Formula, Space group, Theory, Result, experimental value
BaSnOS, No. 57, r2SCAN+rVV10 shifted to the HSE06 gap, index of refraction along a at a wavelength of 589 nm 2.35; n_b(589 nm) 2.50; refractive index n in the crystallographic c direction at λ = 589 nm 2.38, -
CaH2P2O7, C2/c, r2SCAN shifted to the HSE06 gap, index of refraction at 589 nm for light polarized 50° from the c-axis 1.53; RI at 589 nm (vibration direction 39° from a) 1.54; n_b(589 nm) 1.60, "CaH2P2O7 (phase not stated): refractive index = 1.578 (at 589 nm, in the basal plane)"
Na2UGeSe4, No. 10, r2SCAN+rVV10 shifted to the HSE06 gap, refractive index n for 589 nm light polarised almost normal to the a–b plane 2.65; RI at 589 nm (vibration direction 4° from a) 3.05; n_b(589 nm) 3.25, -
C15H10BrFO, No. 2, r2SCAN+rVV10 shifted to the HSE06 gap, refractive index at 589 nm in a direction 17° from the b axis 1.61; RI at 589 nm (vibration direction 21° from a) 1.93; index of refraction at 589 nm for light polarized 31° from the c-axis 2.43, -